compound; symmetry; case; theory; remark; result
*CH3CH → *CH3C + *H on NiAl(100) (Al-terminated); -; -; RPBE//rev-vdW-DF2; not checked against measurements; reaction energy with each species adsorbed separately 0.08 eV
Sn interstitial in a-Zr2Al2O7; -; mean over cells' lowest sites; PBEsol on r2SCAN geometries; "not checked against measurements; a learned potential made the glass"; transition level (4+/2+) above Ev 1.55 eV
single Ru adatom on Cu(111) with Ti in a quarter of its top layer; -; -; transition-state theory on r2SCAN+rVV10; "not checked against measurements; the added element's arrangement is assumed; the prefactor is assumed, and may be tenfold off"; "adatom-surface atom exchange rate per path at 25 °C 19000 s⁻¹; adatom-surface atom exchange rate per path at 100 °C 930000 s⁻¹; adatom-surface atom exchange rate per path at 250 °C 7.8e+07 s⁻¹; adatom-surface atom exchange rate per path at 400 °C 9.2e+08 s⁻¹"
w-aluminium nitride; -; Mg-Hf pair (MgAl–HfAl), charge -1, spin 1/2, about Cs symmetry, nucleus: N with 4 Al at 1.87 to 1.90 Å, 3.55 Å from the atom with the most spin; DD-PBE0 on HSE06 geometries; the sign means little, as η is near 1; ¹⁴N nuclear quadrupole coupling constant 0.12 MHz
Al(C2H5)Cl adsorbed on Al/Cu-terminated η2-CuAl(001) (axes b < c < a); -; -; optB88-vdW//rev-vdW-DF2; the same calculation in rev-vdW-DF2 missed its lab check; E_form using solid Al and CH4, HCl and H2 gases as references -1.16 eV
h-boron nitride; -; N-Mg pair (NB–MgB), at the measured lattice, charge 0, spin 1/2, about C1 symmetry; r2SCAN on HSE06 geometries; -; "total spin-up minus spin-down population of the B atoms 0.13 electrons; total spin-up minus spin-down population of the Mg atoms 0.01 electrons; total spin-up minus spin-down population of the N atoms 0.86 electrons"
titanium; P6_3/mmc; freestanding NW (wire axis ∥ [2-1-10], D = 1.03 nm), 14 atoms per repeat, 300 K, current along the wire; r2SCAN; "not checked against measurements; a lower magnetic state may have been missed; magnetic here, unlike the bulk, perhaps spuriously"; "G_ball 8.06 G₀; conductance per unit cross-section in the ballistic limit 0.756 ×10¹⁵ S/m²; ballistic conductance per area normalized to the bulk value 1.24; ratio of electrical conductivity to that of the bulk for a common constant relaxation time 1.12; majority-spin fraction of the ballistic conductance 56 %"
Si3H8* → SiH3SiHSiH3* + H* on O-precovered, Si-terminated tetragonal WSi2(112) (12.9 O/nm²); -; 1.24 nm² cell; r2SCAN+rVV10//rev-vdW-DF2; "not checked against measurements; the surface itself rearranges; it may split as it lands; may include a further rebuilding of the surface"; reaction energy with each species adsorbed separately -0.40 eV
a-In-Zn-O (cation ratio In:Zn = 2:1); -; In atom (bonded to 5 O at 2.07 to 2.28 Å), defect-free, quenched sample 6; HSE06 on r2SCAN geometries; "such values missed their lab check, which had only other elements; a learned potential made the glass"; ¹¹⁵In nuclear quadrupole coupling constant (C_Q) -240 MHz
N2O* → NO* + N* on Ru(0001) precovered with 4.9 C2H5/nm²; -; 1.02 nm² cell; optB88-vdW//rev-vdW-DF2; "the same calculation in rev-vdW-DF2 missed its lab check on clean surfaces' barriers; the layer has a lower arrangement that the search missed; the layer rearranges into a higher form than its reference, and a lower one may exist; the search may have missed a lower arrangement of the layer; any barrier to entering the layer is left out"; apparent activation energy relative to the gas-phase reactant -1.20 eV
4-atom Co cluster on β-Si3N4(10-10) with 4.5 NH2 and 4.5 NH per nm²; -; lowest form found, unreacted with the surface; r2SCAN+rVV10; "this method missed its lab check; an atom lies within the surface; the reference is hcp Co, though this method puts fcc lower"; energy per atom relative to the bulk metal 2.24 eV
initially bare bixbyite Y2O3(111), after adsorbing 6.2 HBr per nm²; -; 1.94 nm² cell; rev-vdW-DF2//r2SCAN+rVV10; a rebuilt layer, which a real surface needn't reach; change in the vacuum level from the unmodified surface, with potentials aligned deep in the slab 1.04 eV